{"compound": "ordered Sn₀.₅Ge₀.₅", "space_group": "I4̄m2, tetragonal", "method": "r²SCAN", "total DOS at the Fermi energy [states/eV per atom]": 0.403, "mean magnitude of the group velocity on the Fermi surface [10⁵ m/s]": 13.04}
{"compound": "VGeSi", "space_group": "Fdd2, orthorhombic", "system": "ε = +1.5% along [100], all other strain components zero", "method": "r²SCAN", "average nearest-neighbor distance [Å]": 2.510, "minimum first-shell coordination distance d_min of Ge [Å]": 2.502, "longest Ge bond length in the first coordination shell [Å]": 2.797}